Relaxed structures from a DFT study of these cases:
- the reaction Al(dmae)2* + F* + Hdmae(g) → Al(dmae)3* + HF(g) (dmae = 2-dimethylaminoethoxide) at a top Al atom (originally bonded to 5 F) on α-AlF3(01-12) at its fivefold site
- the reaction Al(dmae)3* → Al vacancy + Al(dmae)3(g) (dmae = 2-dimethylaminoethoxide) at a top Al atom (originally bonded to 5 F) on α-AlF3(01-12) at its fivefold site
- the reaction Al* + 3 F* → Al vacancy + AlF3(g) at a top Al atom (originally bonded to 5 F) on α-AlF3(01-12) at its fivefold site
- the reaction Al* + 3 F* + 3 Hdmae(g) → Al vacancy + Al(dmae)3(g) + 3 HF(g) (dmae = 2-dimethylaminoethoxide) at a top Al atom (originally bonded to 5 F) on α-AlF3(01-12) at its fivefold site
- the vacancy left by removing a top Al atom (originally bonded to 5 F) and 3 F on α-AlF3(01-12) at its fivefold site
- the etch reaction AlF3(s) + 3 Hdmae(g) → Al(dmae)3(g) + 3 HF(g) (dmae = 2-dimethylaminoethoxide) of bulk AlF3 (R-3c)
- a top Al atom (originally bonded to 5 F) carrying 2 dmae (the surface has 2 F fewer; dmae = 2-dimethylaminoethoxide) on α-AlF3(01-12) at its fivefold site
- a top Al atom (originally bonded to 5 F) carrying 3 dmae (the surface has 3 F fewer; dmae = 2-dimethylaminoethoxide) on α-AlF3(01-12) at its fivefold site

They can include metastable forms and reference structures, such as a clean host or a free molecule. Learned potentials proposed many of the starting structures, and made any amorphous part.

A slab (Al48C12F141H30N3O3), relaxed in r2SCAN+rVV10 with the first 56 atoms held:
237
Lattice="13.872 0 0 0.5614 13.8607 0 0 0 30" pbc="T T F"
F 6.68 0.451 6
F 13.616 0.451 6.001
F 3.353 3.916 6
F 10.285 3.914 6.001
F 6.958 7.379 6.001
F 13.898 7.383 6
F 3.633 10.847 6
F 10.57 10.849 6
F 1.965 0.369 7.363
F 8.901 0.369 7.363
F 3.991 1.794 7.396
F 10.927 1.794 7.397
F 5.574 3.834 7.363
F 12.509 3.834 7.362
F 0.663 5.26 7.395
F 7.6 5.259 7.396
F 2.246 7.3 7.363
F 9.181 7.299 7.362
F 4.272 8.725 7.396
F 11.207 8.725 7.395
F 5.854 10.765 7.363
F 12.791 10.765 7.363
F 0.944 12.19 7.396
F 7.88 12.19 7.396
Al 0.153 0.141 7.579
Al 7.089 0.141 7.579
Al 3.762 3.606 7.579
Al 10.697 3.606 7.58
Al 0.434 7.072 7.579
Al 7.37 7.071 7.579
Al 4.042 10.536 7.579
Al 10.978 10.537 7.579
Al 3.605 0.18 7.966
Al 10.541 0.18 7.967
Al 0.277 3.646 7.966
Al 7.214 3.645 7.967
Al 3.886 7.111 7.966
Al 10.822 7.111 7.965
Al 0.559 10.576 7.966
Al 7.494 10.576 7.966
F 6.93 1.913 8.076
F 13.866 1.913 8.076
F 2.002 3.298 8.083
F 8.938 3.297 8.086
F 3.603 5.378 8.076
F 10.539 5.378 8.075
F 5.611 6.763 8.085
F 12.546 6.763 8.082
F 7.211 8.843 8.075
F 14.147 8.843 8.077
F 2.283 10.227 8.084
F 9.219 10.228 8.083
F 3.883 12.308 8.076
F 10.819 12.308 8.077
F 5.891 13.693 8.084
F 12.827 13.693 8.084
F 4.152 3.33 9.407
F 7.759 6.795 9.405
F 11.359 10.229 9.405
F 4.425 10.281 9.424
F 11.039 3.379 9.491
F 0.79 6.845 9.454
F 1.078 13.763 9.466
F 7.998 13.755 9.467
F 3.329 0.597 9.627
F 10.196 0.647 9.575
F 13.8 4.048 9.604
F 6.916 4.058 9.618
F 10.54 7.513 9.628
F 3.59 7.551 9.61
F 7.163 11.01 9.606
F 14.104 10.99 9.614
F 2.121 4.063 10.796
F 9.342 10.982 10.845
F 11.484 12.389 10.752
F 12.399 0.625 10.913
F 0.655 2.004 10.945
F 9.06 4.075 10.944
F 4.3 5.483 10.853
F 5.755 7.55 10.854
F 0.953 8.971 10.934
F 7.885 8.952 10.856
F 2.408 11.013 10.86
F 4.575 12.421 10.921
F 5.467 0.606 11.013
F 7.598 2.002 10.953
F 11.205 5.471 11.009
F 12.67 7.542 10.978
Al 3.863 3.754 11.11
Al 7.492 7.202 11.106
Al 4.153 10.678 11.137
Al 11.095 10.661 11.1
Al 0.275 0.285 11.246
Al 7.22 0.267 11.229
Al 10.678 0.264 11.224
Al 0.573 7.216 11.218
Al 7.341 3.747 11.349
Al 10.794 3.737 11.297
Al 0.398 3.756 11.315
Al 4.043 7.211 11.343
Al 0.693 10.698 11.349
Al 7.623 10.674 11.321
Al 3.734 0.293 11.374
Al 10.959 7.203 11.372
F 10.389 1.995 11.595
F 3.476 2.057 11.609
F 5.585 3.423 11.594
F 12.523 3.404 11.642
F 7.084 5.516 11.605
F 14.025 5.505 11.575
F 2.311 6.86 11.588
F 9.199 6.891 11.587
F 3.78 8.979 11.613
F 10.698 8.977 11.628
F 5.876 10.348 11.617
F 12.798 10.369 11.624
F 7.384 12.417 11.629
F 14.274 12.448 11.592
F 2.561 13.799 11.627
F 9.518 13.766 11.584
F 3.516 4.218 12.833
F 7.263 7.679 12.848
F 10.744 11.147 12.846
F 0.366 7.648 12.931
F 3.814 11.148 12.873
F 11.672 13.621 12.881
F 7.046 0.615 13.017
F 0.868 3.493 12.979
F 4.529 6.936 13.034
F 8.041 10.43 13.05
F 4.046 0.071 13.13
F 0.053 0.596 13.069
F 7.773 3.482 13.051
F 10.453 4.144 13.088
F 11.203 6.943 13.132
F 1.105 10.594 13.081
F 11.144 2.022 13.958
F 5.685 4.173 14.201
F 12.63 4.24 14.237
F 1.061 5.626 14.156
F 2.561 7.707 14.244
F 7.991 5.604 14.346
F 5.986 11.123 14.34
F 4.632 9.126 14.39
F 12.88 11.128 14.369
Al 10.864 0.399 14.466
F 9.129 0.66 14.456
Al 3.952 3.946 14.478
Al 7.63 7.316 14.481
F 11.436 9.088 14.541
Al 4.232 10.822 14.51
Al 11.17 10.838 14.478
F 4.243 2.193 14.584
F 8.186 12.514 14.592
F 2.123 0.698 14.704
Al 0.504 4.03 14.716
Al 0.85 7.331 14.702
Al 7.347 0.422 14.797
Al 7.451 3.885 14.803
F 9.377 7.593 14.763
Al 7.699 10.776 14.839
F 1.142 12.596 14.793
Al 3.892 0.403 14.95
Al 0.357 0.535 14.918
F 0.148 2.273 14.928
Al 10.996 3.699 14.864
F 12.933 6.985 14.92
Al 11.212 7.233 14.924
Al 4.202 7.366 14.875
F 0.45 9.071 14.908
Al 0.789 10.797 14.914
F 6.961 2.144 14.993
F 7.447 8.981 15
F 5.651 0.021 15.067
F 12.449 0.155 15.116
F 2.324 3.634 15.071
F 3.873 5.576 15.126
F 6.029 6.981 15.059
F 2.61 10.505 15.145
F 9.549 10.544 15.11
F 11.038 12.553 15.111
F 4.101 12.449 15.158
O 9.154 3.316 15.422
O 10.763 5.525 15.545
O 11.611 2.638 16.186
F 0.194 4.493 16.311
F 6.881 4.459 16.311
F 1.245 7.087 16.313
F 4.075 7.83 16.47
F 7.31 10.893 16.476
F 14.149 10.914 16.529
F 3.839 0.645 16.624
H 9.926 0.87 16.67
N 7.849 0.516 16.838
C 9.018 2.84 16.786
H 9.169 5.175 16.842
C 10.181 5.573 16.862
N 11.276 7.743 16.94
H 9.55 12.595 16.923
N 0.357 0.792 17.038
H 10.217 9.571 16.989
H 12.02 9.714 17.002
C 9.05 1.364 17.094
H 0.984 2.832 17.134
H 9.207 7.51 17.1
H 2.292 1.625 17.174
H 6.401 2.037 17.235
H 8.108 3.262 17.204
H 12.725 6.192 17.241
H 13.361 7.817 17.333
H 2.38 13.151 17.276
H 12.201 0.296 17.394
C 12.232 2.477 17.414
H 9.84 3.232 17.369
C 10.109 6.985 17.42
C 11.151 9.154 17.359
H 7.872 12.423 17.439
H 5.857 0.389 17.537
C 1.288 1.862 17.5
H 10.798 4.957 17.521
H 0.708 12.58 17.46
C 8.737 13.071 17.465
C 6.701 1.066 17.617
H 12.956 3.272 17.605
C 12.506 7.198 17.59
C 12.887 1.105 17.655
C 1.393 13.394 17.67
H 9.212 1.328 18.18
H 11.487 2.534 18.236
H 10.094 6.946 18.515
H 11.15 9.211 18.452
H 9.046 13.241 18.502
H 1.271 1.876 18.596
H 13.05 1.045 18.74
H 6.999 1.163 18.666
H 12.355 7.204 18.674
H 1.481 13.541 18.751

A slab (Al48C12F141H30N3O3), relaxed in r2SCAN+rVV10 with the first 56 atoms held:
237
Lattice="13.872 0 0 0.5614 13.8607 0 0 0 30" pbc="T T F"
F 6.68 0.451 6
F 13.616 0.451 6.001
F 3.353 3.916 6
F 10.285 3.914 6.001
F 6.958 7.379 6.001
F 13.898 7.383 6
F 3.633 10.847 6
F 10.57 10.849 6
F 1.965 0.369 7.363
F 8.901 0.369 7.363
F 3.991 1.794 7.396
F 10.927 1.794 7.397
F 5.574 3.834 7.363
F 12.509 3.834 7.362
F 0.663 5.26 7.395
F 7.6 5.259 7.396
F 2.246 7.3 7.363
F 9.181 7.299 7.362
F 4.272 8.725 7.396
F 11.207 8.725 7.395
F 5.854 10.765 7.363
F 12.791 10.765 7.363
F 0.944 12.19 7.396
F 7.88 12.19 7.396
Al 0.153 0.141 7.579
Al 7.089 0.141 7.579
Al 3.762 3.606 7.579
Al 10.697 3.606 7.58
Al 0.434 7.072 7.579
Al 7.37 7.071 7.579
Al 4.042 10.536 7.579
Al 10.978 10.537 7.579
Al 3.605 0.18 7.966
Al 10.541 0.18 7.967
Al 0.277 3.646 7.966
Al 7.214 3.645 7.967
Al 3.886 7.111 7.966
Al 10.822 7.111 7.965
Al 0.559 10.576 7.966
Al 7.494 10.576 7.966
F 6.93 1.913 8.076
F 13.866 1.913 8.076
F 2.002 3.298 8.083
F 8.938 3.297 8.086
F 3.603 5.378 8.076
F 10.539 5.378 8.075
F 5.611 6.763 8.085
F 12.546 6.763 8.082
F 7.211 8.843 8.075
F 14.147 8.843 8.077
F 2.283 10.227 8.084
F 9.219 10.228 8.083
F 3.883 12.308 8.076
F 10.819 12.308 8.077
F 5.891 13.693 8.084
F 12.827 13.693 8.084
F 4.14 3.323 9.399
F 4.418 10.264 9.415
F 11.372 10.267 9.4
F 1.097 13.734 9.41
F 11.053 3.357 9.459
F 0.766 6.822 9.465
F 7.715 6.826 9.454
F 8.019 13.763 9.463
F 3.304 0.618 9.61
F 10.244 0.622 9.618
F 6.955 4.064 9.622
F 13.832 4.052 9.618
F 10.553 7.491 9.625
F 3.588 7.556 9.606
F 7.151 10.989 9.606
F 14.098 10.994 9.61
F 4.289 5.475 10.826
F 2.394 10.991 10.841
F 9.333 10.992 10.799
F 12.401 0.624 10.874
F 0.693 2.011 10.899
F 7.633 2.017 10.936
F 2.11 4.038 10.874
F 5.737 7.552 10.941
F 0.919 8.934 10.937
F 7.867 8.942 10.919
F 4.547 12.412 10.857
F 11.527 12.43 10.879
F 5.474 0.606 10.954
F 9.117 4.101 11.008
F 11.232 5.442 11.004
F 12.663 7.511 11.021
Al 0.277 0.274 11.113
Al 3.883 3.742 11.095
Al 4.147 10.668 11.123
Al 11.078 10.677 11.093
Al 7.235 0.273 11.231
Al 10.844 3.722 11.213
Al 0.556 7.187 11.235
Al 7.475 7.208 11.225
Al 3.749 0.279 11.329
Al 4.02 7.208 11.33
Al 0.68 10.672 11.331
Al 7.621 10.674 11.328
Al 10.693 0.296 11.354
Al 0.406 3.732 11.363
Al 7.364 3.751 11.353
Al 10.933 7.197 11.373
F 3.489 2.045 11.601
F 12.543 3.347 11.589
F 5.598 3.405 11.571
F 7.066 5.498 11.617
F 14.029 5.466 11.636
F 2.289 6.837 11.564
F 9.195 6.855 11.568
F 3.749 8.975 11.609
F 10.678 8.972 11.569
F 5.859 10.36 11.612
F 12.791 10.365 11.607
F 7.383 12.422 11.602
F 14.304 12.449 11.594
F 2.544 13.81 11.591
F 9.538 13.781 11.621
F 10.408 2.053 11.652
F 3.507 4.222 12.795
F 10.722 11.183 12.787
F 13.844 0.756 12.859
F 3.814 11.15 12.851
F 7.044 0.645 12.975
F 7.838 3.535 13.041
F 4.392 6.911 13.032
F 0.378 7.533 12.986
F 7.297 7.595 12.997
F 8.034 10.408 13.031
F 1.097 10.455 13.033
F 4.619 13.85 13.045
F 11.136 0.181 13.115
F 11.148 6.822 13.099
F 0.59 3.47 13.169
F 10.835 4.045 13.232
F 11.498 9.064 14.043
F 5.717 4.212 14.063
F 2.426 7.577 14.334
F 4.362 2.142 14.385
Al 4.041 3.871 14.385
F 4.536 9.098 14.423
Al 11.186 10.739 14.38
F 5.973 11.118 14.389
F 12.917 11.07 14.383
F 1.262 12.532 14.363
F 8.243 12.498 14.352
Al 0.41 0.379 14.465
F 2.132 0.672 14.451
F 9.161 0.676 14.532
F 7.855 5.615 14.524
Al 4.24 10.826 14.49
F 0.985 5.472 14.616
F 9.337 7.729 14.575
Al 7.357 0.373 14.789
Al 7.373 3.87 14.786
F 12.819 6.944 14.845
Al 0.708 7.325 14.792
Al 4.115 7.321 14.837
Al 7.595 7.37 14.8
Al 11.106 7.415 14.841
Al 0.822 10.783 14.848
Al 7.762 10.842 14.827
Al 3.926 0.374 14.853
F 7.066 2.133 14.895
F 2.416 3.405 14.928
F 11.042 12.407 14.945
F 6.185 13.833 14.944
Al 10.835 0.309 14.966
Al 0.646 3.781 15.034
Al 10.907 3.986 14.969
F 5.867 7.008 14.99
F 0.411 9.082 14.981
F 7.309 9.109 15.03
F 12.652 0.032 15.071
F 3.843 5.462 15.084
F 9.604 10.42 15.063
F 2.613 10.472 15.087
F 4.052 12.457 15.128
F 0.232 1.992 15.179
F 9.133 3.643 15.263
O 11.084 2.143 15.424
O 12.743 4.185 15.565
O 10.545 5.718 15.605
F 6.665 4.106 16.322
F 11.257 8.278 16.312
F 0.539 11.279 16.435
F 7.605 0.258 16.463
F 3.69 0.794 16.464
F 0.945 7.179 16.467
F 3.856 7.658 16.461
F 7.533 11.199 16.455
H 13.341 5.911 16.608
C 12.913 4.939 16.816
C 11.076 2.3 16.86
N 7.842 7.236 16.884
H 8.018 5.16 16.97
C 10.056 5.885 16.973
H 9.431 8.655 16.991
H 2.4 2.038 17.148
H 10.652 3.273 17.14
N 1.145 3.756 17.115
H 3.199 4.264 17.114
H 2.097 5.671 17.082
H 9.445 12.766 17.054
N 11.315 13.804 17.06
H 9.19 1.318 17.239
H 12.106 2.28 17.21
H 11.964 5.092 17.293
C 8.589 6.023 17.287
H 6.028 6.198 17.265
H 5.896 7.964 17.317
H 10.896 11.753 17.334
H 13.042 12.593 17.299
H 10.622 6.705 17.41
H 7.826 9.291 17.388
H 12.786 0.457 17.473
C 10.24 1.244 17.528
H 0.692 1.723 17.497
C 2.263 4.674 17.481
H 10.298 4.983 17.542
C 8.49 8.437 17.48
C 10.416 12.71 17.532
C 1.514 2.421 17.645
C 6.522 7.116 17.569
C 12.635 13.526 17.685
C 13.781 4.203 17.789
H 13.281 3.328 18.201
H 8.583 6.003 18.389
H 8.675 8.238 18.542
H 10.321 1.329 18.619
H 2.328 4.723 18.572
H 14.011 4.872 18.623
H 6.695 7.099 18.649
H 10.289 12.811 18.614
H 1.71 2.503 18.718
H 12.503 13.449 18.768

A slab (Al48C12F141H30N3O3), relaxed in r2SCAN+rVV10 with the first 56 atoms held:
237
Lattice="13.872 0 0 0.5614 13.8607 0 0 0 30" pbc="T T F"
F 6.68 0.451 6
F 13.616 0.451 6.001
F 3.353 3.916 6
F 10.285 3.914 6.001
F 6.958 7.379 6.001
F 13.898 7.383 6
F 3.633 10.847 6
F 10.57 10.849 6
F 1.965 0.369 7.363
F 8.901 0.369 7.363
F 3.991 1.794 7.396
F 10.927 1.794 7.397
F 5.574 3.834 7.363
F 12.509 3.834 7.362
F 0.663 5.26 7.395
F 7.6 5.259 7.396
F 2.246 7.3 7.363
F 9.181 7.299 7.362
F 4.272 8.725 7.396
F 11.207 8.725 7.395
F 5.854 10.765 7.363
F 12.791 10.765 7.363
F 0.944 12.19 7.396
F 7.88 12.19 7.396
Al 0.153 0.141 7.579
Al 7.089 0.141 7.579
Al 3.762 3.606 7.579
Al 10.697 3.606 7.58
Al 0.434 7.072 7.579
Al 7.37 7.071 7.579
Al 4.042 10.536 7.579
Al 10.978 10.537 7.579
Al 3.605 0.18 7.966
Al 10.541 0.18 7.967
Al 0.277 3.646 7.966
Al 7.214 3.645 7.967
Al 3.886 7.111 7.966
Al 10.822 7.111 7.965
Al 0.559 10.576 7.966
Al 7.494 10.576 7.966
F 6.93 1.913 8.076
F 13.866 1.913 8.076
F 2.002 3.298 8.083
F 8.938 3.297 8.086
F 3.603 5.378 8.076
F 10.539 5.378 8.075
F 5.611 6.763 8.085
F 12.546 6.763 8.082
F 7.211 8.843 8.075
F 14.147 8.843 8.077
F 2.283 10.227 8.084
F 9.219 10.228 8.083
F 3.883 12.308 8.076
F 10.819 12.308 8.077
F 5.891 13.693 8.084
F 12.827 13.693 8.084
F 4.142 3.321 9.396
F 4.417 10.266 9.416
F 11.371 10.269 9.401
F 1.096 13.733 9.407
F 11.05 3.357 9.454
F 0.769 6.826 9.467
F 7.718 6.826 9.457
F 8.017 13.764 9.467
F 3.302 0.619 9.61
F 10.235 0.617 9.619
F 6.962 4.063 9.623
F 13.832 4.055 9.615
F 10.555 7.484 9.627
F 3.589 7.561 9.605
F 7.151 10.985 9.607
F 14.099 10.988 9.612
F 4.293 5.48 10.808
F 2.393 10.991 10.845
F 9.33 10.991 10.802
F 12.391 0.621 10.863
F 0.692 2.011 10.9
F 7.631 2.015 10.946
F 2.109 4.038 10.875
F 5.743 7.554 10.942
F 7.87 8.941 10.925
F 4.543 12.414 10.858
F 11.519 12.431 10.889
F 5.471 0.609 10.95
F 9.121 4.104 11.02
F 11.236 5.437 11.012
F 12.667 7.513 11.019
F 0.921 8.932 10.953
Al 0.269 0.274 11.107
Al 3.886 3.747 11.087
Al 4.146 10.67 11.127
Al 11.075 10.675 11.094
Al 7.227 0.273 11.239
Al 10.848 3.718 11.205
Al 0.558 7.186 11.24
Al 7.481 7.207 11.23
Al 3.745 0.282 11.331
Al 4.024 7.209 11.327
Al 0.679 10.672 11.335
Al 7.618 10.673 11.331
Al 10.684 0.298 11.359
Al 0.403 3.733 11.357
Al 7.365 3.75 11.355
Al 10.94 7.195 11.376
F 3.489 2.05 11.603
F 10.401 2.057 11.649
F 12.542 3.337 11.569
F 5.599 3.407 11.568
F 7.07 5.496 11.62
F 14.024 5.466 11.624
F 2.293 6.835 11.566
F 9.203 6.853 11.577
F 3.75 8.976 11.611
F 10.678 8.969 11.566
F 5.856 10.361 11.615
F 12.789 10.366 11.608
F 7.38 12.421 11.604
F 14.3 12.449 11.588
F 2.539 13.814 11.59
F 9.529 13.786 11.633
F 13.805 0.747 12.844
F 3.532 4.249 12.777
F 10.714 11.172 12.786
F 3.816 11.154 12.858
F 7.018 0.636 12.99
F 7.834 3.522 13.042
F 4.405 6.916 13.028
F 0.371 7.506 12.998
F 7.308 7.591 13.002
F 8.019 10.409 13.039
F 1.097 10.468 13.037
F 4.637 13.849 13.041
F 11.115 0.205 13.126
F 11.178 6.816 13.102
F 0.556 3.495 13.164
F 10.89 4.024 13.265
F 11.51 9.057 14.029
F 5.728 4.217 14.077
F 2.109 0.668 14.338
F 2.437 7.586 14.323
Al 0.389 0.376 14.444
F 4.375 2.151 14.365
Al 4.047 3.876 14.367
F 4.535 9.107 14.427
Al 11.185 10.73 14.377
F 5.963 11.121 14.427
F 12.912 11.074 14.382
F 1.246 12.531 14.385
F 8.202 12.495 14.367
F 7.868 5.607 14.516
Al 4.229 10.837 14.502
F 9.137 0.667 14.565
F 9.355 7.712 14.576
F 1.01 5.475 14.656
Al 3.875 0.404 14.845
Al 7.322 0.366 14.808
F 2.412 3.388 14.836
Al 7.384 3.867 14.788
Al 0.723 7.323 14.808
Al 4.125 7.33 14.832
Al 7.612 7.355 14.807
Al 11.128 7.412 14.84
Al 7.757 10.829 14.84
F 7.068 2.131 14.914
F 12.839 6.921 14.898
Al 0.811 10.778 14.856
F 11.031 12.403 14.924
F 5.573 0.01 15.004
Al 10.815 0.305 14.987
Al 0.664 3.776 15.026
Al 10.93 3.975 15
F 5.879 7.005 14.99
F 0.395 9.08 14.956
F 7.32 9.093 15.04
F 12.635 0.039 15.073
F 0.238 1.988 15.14
F 3.841 5.464 15.07
F 9.602 10.412 15.056
F 2.606 10.477 15.098
F 4.029 12.478 15.132
F 9.146 3.645 15.239
O 11.063 2.133 15.505
O 12.789 4.17 15.625
O 10.585 5.711 15.618
F 6.702 4.107 16.335
F 11.269 8.307 16.296
F 3.489 0.896 16.416
F 0.519 11.258 16.447
F 7.561 0.22 16.481
F 1.012 7.247 16.471
F 3.883 7.648 16.461
F 7.547 11.173 16.474
H 12.567 5.856 16.841
C 10.92 2.283 16.938
C 12.848 4.813 16.938
N 7.879 7.194 16.893
H 2.867 5.037 17.004
H 8.109 5.119 16.986
C 10.127 5.9 16.995
H 9.433 8.651 16.997
H 9.433 12.664 17.022
H 3.273 3.281 17.13
N 1.204 3.726 17.07
N 11.27 13.759 17.064
H 9.082 1.192 17.244
H 10.378 3.209 17.168
H 1.59 1.666 17.325
C 8.656 5.996 17.305
H 6.083 6.122 17.265
H 5.919 7.885 17.329
H 10.913 11.689 17.288
H 13.024 12.596 17.317
H 11.913 2.352 17.379
C 2.6 4.08 17.442
H 0.836 5.732 17.441
H 10.662 6.758 17.394
H 7.815 9.247 17.4
H 12.721 0.468 17.472
H 13.756 2.15 17.534
C 8.499 8.409 17.49
C 10.404 12.626 17.503
C 10.129 1.163 17.551
H 12.132 4.311 17.58
C 0.339 4.782 17.613
H 10.439 5.04 17.586
C 6.56 7.046 17.576
C 0.917 2.428 17.717
C 12.593 13.521 17.695
H 8.64 5.982 18.406
H 2.66 4.167 18.531
H 10.184 1.223 18.645
H 8.692 8.215 18.551
H 10.266 12.698 18.587
H 0.204 4.645 18.693
H 6.731 7.025 18.657
H 1.075 2.522 18.796
H 12.463 13.451 18.779

A slab (Al48C12F141H30N3O3), relaxed in r2SCAN+rVV10 with the first 56 atoms held:
237
Lattice="13.872 0 0 0.5614 13.8607 0 0 0 30" pbc="T T F"
F 6.68 0.451 6
F 13.616 0.451 6.001
F 3.353 3.916 6
F 10.285 3.914 6.001
F 6.958 7.379 6.001
F 13.898 7.383 6
F 3.633 10.847 6
F 10.57 10.849 6
F 1.965 0.369 7.363
F 8.901 0.369 7.363
F 3.991 1.794 7.396
F 10.927 1.794 7.397
F 5.574 3.834 7.363
F 12.509 3.834 7.362
F 0.663 5.26 7.395
F 7.6 5.259 7.396
F 2.246 7.3 7.363
F 9.181 7.299 7.362
F 4.272 8.725 7.396
F 11.207 8.725 7.395
F 5.854 10.765 7.363
F 12.791 10.765 7.363
F 0.944 12.19 7.396
F 7.88 12.19 7.396
Al 0.153 0.141 7.579
Al 7.089 0.141 7.579
Al 3.762 3.606 7.579
Al 10.697 3.606 7.58
Al 0.434 7.072 7.579
Al 7.37 7.071 7.579
Al 4.042 10.536 7.579
Al 10.978 10.537 7.579
Al 3.605 0.18 7.966
Al 10.541 0.18 7.967
Al 0.277 3.646 7.966
Al 7.214 3.645 7.967
Al 3.886 7.111 7.966
Al 10.822 7.111 7.965
Al 0.559 10.576 7.966
Al 7.494 10.576 7.966
F 6.93 1.913 8.076
F 13.866 1.913 8.076
F 2.002 3.298 8.083
F 8.938 3.297 8.086
F 3.603 5.378 8.076
F 10.539 5.378 8.075
F 5.611 6.763 8.085
F 12.546 6.763 8.082
F 7.211 8.843 8.075
F 14.147 8.843 8.077
F 2.283 10.227 8.084
F 9.219 10.228 8.083
F 3.883 12.308 8.076
F 10.819 12.308 8.077
F 5.891 13.693 8.084
F 12.827 13.693 8.084
F 11.08 3.352 9.438
F 4.42 10.259 9.406
F 11.365 10.269 9.404
F 1.091 13.743 9.411
F 4.114 3.354 9.457
F 0.759 6.827 9.464
F 7.719 6.819 9.454
F 8.018 13.745 9.463
F 3.307 0.616 9.609
F 10.233 0.624 9.616
F 13.883 4.046 9.632
F 6.917 4.112 9.589
F 3.584 7.535 9.605
F 10.544 7.492 9.625
F 7.156 10.991 9.611
F 14.087 10.994 9.607
F 7.649 2.006 10.847
F 2.384 10.997 10.828
F 9.324 10.991 10.808
F 4.546 12.404 10.825
F 12.391 0.635 10.87
F 0.699 2.017 10.924
F 9.13 4.108 10.906
F 4.291 5.465 10.895
F 5.74 7.529 10.93
F 0.905 8.941 10.947
F 7.859 8.94 10.936
F 11.51 12.437 10.887
F 5.484 0.601 10.955
F 2.133 4.049 11.037
F 11.23 5.447 11.012
F 12.65 7.517 11.009
Al 0.274 0.282 11.119
Al 4.139 10.67 11.113
Al 11.071 10.68 11.096
Al 7.231 0.279 11.234
Al 3.91 3.728 11.218
Al 7.383 3.736 11.248
Al 10.856 3.724 11.177
Al 0.544 7.189 11.234
Al 7.472 7.201 11.216
Al 3.748 0.265 11.327
Al 10.686 0.305 11.349
Al 4.007 7.204 11.327
Al 0.673 10.682 11.328
Al 7.612 10.679 11.34
Al 0.415 3.736 11.404
Al 10.929 7.205 11.376
F 3.502 2.014 11.614
F 10.395 2.07 11.637
F 12.54 3.348 11.578
F 5.665 3.372 11.576
F 7.111 5.467 11.635
F 14.003 5.471 11.633
F 2.272 6.847 11.566
F 9.191 6.856 11.566
F 3.744 8.98 11.574
F 10.674 8.976 11.581
F 5.855 10.366 11.612
F 12.781 10.373 11.609
F 7.39 12.434 11.633
F 14.286 12.459 11.584
F 2.538 13.798 11.584
F 9.529 13.8 11.632
F 3.807 11.144 12.837
F 10.705 11.174 12.791
F 13.81 0.756 12.861
F 7.972 3.41 12.9
F 3.71 4.135 12.945
F 7.059 0.726 13.002
F 4.385 6.983 13.015
F 0.328 7.523 12.98
F 7.294 7.57 12.996
F 8.017 10.417 13.05
F 1.089 10.497 13.029
F 4.652 13.763 13.014
F 11.106 0.202 13.112
F 11.118 6.841 13.11
F 0.532 3.487 13.213
F 10.828 4.044 13.232
F 11.468 9.067 14.122
F 4.365 2.069 14.241
F 5.874 4.25 14.153
F 2.122 0.682 14.321
F 2.376 7.659 14.316
F 4.53 9.116 14.405
Al 11.166 10.757 14.388
F 5.966 11.123 14.42
F 12.888 11.111 14.37
F 8.218 12.521 14.384
F 1.242 12.551 14.415
Al 0.411 0.406 14.467
Al 7.521 3.83 14.503
F 7.87 5.572 14.524
Al 4.219 10.836 14.484
F 9.139 0.719 14.554
F 9.297 7.692 14.61
Al 4.154 3.817 14.69
F 0.973 5.51 14.653
Al 3.904 0.404 14.8
Al 7.335 0.397 14.82
Al 4.06 7.334 14.81
Al 0.673 7.352 14.783
Al 7.547 7.37 14.786
Al 0.8 10.795 14.848
F 2.408 3.392 14.936
F 12.778 6.935 14.859
Al 11.074 7.401 14.869
F 14.207 9.108 14.916
Al 7.744 10.849 14.85
F 10.996 12.428 14.934
F 5.618 0.011 14.971
Al 10.826 0.316 14.958
F 7.076 2.245 15.037
Al 10.978 3.975 14.959
F 3.766 5.564 14.972
F 5.84 7 14.957
F 12.633 0.055 15.056
Al 0.696 3.802 15.074
F 7.301 9.1 15.053
F 9.584 10.429 15.074
F 2.589 10.477 15.083
F 4.035 12.466 15.094
F 0.253 1.989 15.24
F 9.124 3.617 15.236
O 11.087 2.151 15.414
O 12.758 4.199 15.581
O 10.505 5.665 15.596
F 4.747 3.616 16.273
F 3.568 0.764 16.403
F 3.838 7.728 16.432
F 11.169 8.183 16.383
F 0.493 11.236 16.446
F 7.602 0.301 16.49
F 0.867 7.294 16.466
F 7.547 11.17 16.49
H 13.365 5.908 16.651
C 12.909 4.944 16.845
H 7.911 4.999 16.815
C 11.124 2.286 16.853
C 9.951 5.768 16.936
N 7.724 7.086 16.861
N 1.159 3.837 17.149
H 3.143 4.57 17.125
H 9.316 8.496 17.064
H 9.442 12.787 17.06
N 11.325 13.803 17.055
H 12.16 2.224 17.168
H 2.614 2.296 17.241
H 10.75 3.27 17.157
H 1.892 5.846 17.153
C 8.464 5.853 17.205
H 5.89 6.031 17.154
H 9.222 1.336 17.255
H 11.951 5.122 17.298
H 5.767 7.783 17.313
H 10.881 11.757 17.331
H 13.04 12.569 17.279
H 10.446 6.609 17.419
H 7.703 9.115 17.445
H 12.811 0.426 17.46
C 10.275 1.248 17.53
H 0.949 1.753 17.499
C 2.179 4.867 17.52
H 10.222 4.872 17.5
C 6.394 6.924 17.52
C 8.364 8.258 17.526
C 10.415 12.72 17.532
C 1.662 2.553 17.694
C 12.648 13.504 17.671
C 13.758 4.173 17.807
H 13.282 3.249 18.133
H 8.416 5.75 18.3
H 10.373 1.332 18.62
H 2.247 4.892 18.612
H 6.553 6.835 18.599
H 8.52 8.02 18.584
H 10.296 12.822 18.615
H 13.93 4.784 18.7
H 1.789 2.653 18.777
H 12.519 13.424 18.755
